Calculated properties

Q: What does PBEsol give for Fe3Ti13 (Amm2)?
A: The volume is 14.9 Å³ per atom.

Task: estimate the HSE06 result for rock-salt mercury telluride (P = 1 GPa).
Answer: calculated band gap 0.00 eV
When HgTe (zincblende, F-43m) at ambient pressure is measured, the band gap is 0.0 eV (298 K, zero-gap, direct).

Task: estimate the HSE06 result for SnAl2BaO6 (R-3) (lattice parameters set to BaAl2PbO6 values).
Answer: mean electron mass 0.43 electron masses

Task: estimate the HSEsol result for Cu2Ni3Ir (P-3m1) (remark: doubtful).
Answer: volume 11.8 Å³ per atom

Task: estimate the HLE17 result for BiTlF6 (Fm-3m).
Answer: mean electron mass 0.51 electron masses

Task: estimate the SCAN+rVV10 result for ZrTe5 (Cmcm) (-3% biaxial strain in the (001) plane).
Answer: energy relative to the unstrained cell 11.19 meV/atom and mean in-plane stress, positive in tension -1.827 GPa

Q: What does MACE-MPA-0 (machine-learned potential) give for TiW2NbCo8 (P3m1)?
A: The bulk modulus is 211 GPa.

Q: What does PBEsol give for BiPd2Te (P-6m2) (-1.2% [1-100] uniaxial strain)?
A: The volume is 21.5 Å³ per atom.

Q: What does LDA give for NpN (P63mc)?
A: The lowest optical phonon at the zone centre (negative if imaginary) is 42.98 cm⁻¹.

Task: estimate the r2SCAN result for SmNaSe2 (R-3m).
Answer: density of states within about 0.2 eV of the Fermi level 0.618 states/eV per atom, mean Fermi velocity 1.071 10⁵ m/s, spin polarisation near the Fermi level 99.74 % and largest spin moment on one atom 5.034 μB

Task: estimate the r2SCAN result for Ga6BAs7 (R3m) (lattice parameters set to Al6BAs7 values).
Answer: mean distance to the nearest neighbour 2.373 Å and mean distance from the Ga site to its 4 nearest neighbours 2.435 Å

Task: estimate the MACE-MPA-0 (machine-learned potential) result for Co2PdNi6 (C2/m).
Answer: volume 11.5 Å³ per atom

Q: What does TASK give for La4PdAg3 (Pmm2) (+1.5% biaxial strain in the (001) plane)?
A: The density of states within about 0.2 eV of the Fermi level is 0.749 states/eV per atom.

Q: What does r2SCAN give for SnV2O6 (P-31m) (collinear AFM, moments changing sign from one (0001) plane to the next)?
A: The lattice constant a is 4.889 Å, the lattice constant c is 4.514 Å, the density is 5.625 g/cm³ and the mean distance to the nearest neighbour is 1.935 Å.

Task: estimate the MACE-MPA-0 (machine-learned potential) result for CsRbAgP (P21/m).
Answer: lowest optical phonon at the zone centre (negative if imaginary) 42.34 cm⁻¹

Task: estimate the PBEsol result for Pb4GeS5 (I4) (biaxially strained by -2.4% in the (001) plane).
Answer: onset of strong absorption (10 per μm) 1.140 eV, reflectance at 589 nm 50.16 %, refractive index at 589 nm 5.073, extinction coefficient at 589 nm 1.958, refractive index at 193 nm 1.106 and extinction coefficient at 193 nm 1.858